Simulation summary

rutile TaO2 in P42/mnm
functional: DFT-r2SCAN
average DOS within approximately ±0.2 eV of the Fermi level: 0.351 states/eV per atom

BaAl2SnO6 in R32, at 2.5 GPa
functional: WC
calculated minimum direct energy gap: 0.290 eV

HfSi5N8 in I-4, on the lattice of HfGe5N8
functional: DFT-r2SCAN
⟨d_NN⟩: 1.828 angstrom
Si-site bond length averaged over the 4 nearest neighbours: 1.844 angstrom

fcc Ir in Fm-3m
functional: DFT-PBEsol
theoretical density: 22.67 g/cm³
⟨d_NN⟩: 2.711 angstrom
unit cell dimension a: 3.833 angstrom
Ir-site bond length averaged over the 12 nearest neighbours: 2.711 angstrom
experimental value: density = 22.55 g/cm³ (fcc, 298 K), a = 3.831 Å (fcc)

GaS, sheet, +1.6% uniaxial strain along a shortest lattice vector, other dimensions held
functional: HSE06@PBE
calculated minimum direct energy gap: 3.454 eV

CdSbAlS4 in #82, pressurized to 3 GPa
functional: DFT-PBEsol
relative volume variation: -8.436 %

Fe6PtAu in P4/mmm, +1.5% uniaxial strain along [110]
functional: DFT-PBEsol
unit cell dimension a: 3.730 angstrom
unit-cell edge length c: 7.280 angstrom
theoretical density: 11.92 g/cm³
⟨d_NN⟩: 2.596 angstrom
shortest bond length from Au to its first coordination sphere: 2.622 angstrom
largest Au–ligand distance in the first coordination shell: 2.654 angstrom

rhombohedral bismuth ferrite in #161
functional: MS2
net spin moment: 0.0 Bohr magnetons per atom
experimental value: BiFeO3 (perovskite): saturation moment per atom = 0.01 μB (in a saturating field, 5 K, weak ferromagnetism of canted antiferromagnet, epitaxial film, SQUID magnetometry)

CrTiHfN3 in #156
functional: DFT-PBEsol
unit cell dimension a: 3.065 angstrom
unit-cell edge length c: 7.149 angstrom
theoretical density: 9.149 g/cm³
⟨d_NN⟩: 2.109 angstrom
shortest bond length from Cr to its first coordination sphere: 2.050 angstrom
largest Cr–ligand distance in the first coordination shell: 2.099 angstrom

VSbO5 in #38
functional: SCAN
remark: doubtful
average electron effective mass: 0.43 m_0

ZnO (zinc oxide), ε_[0001] = +1%, uniaxial
functional: Tersoff (force field)
strain energy: 0.546 meV per atom
σ_uniaxial (tensile > 0): 1.502 GPa

WMoN2 in #25
functional: PET-MAD-S 1.6 (machine-learned potential)
bulk modulus B: 310 GPa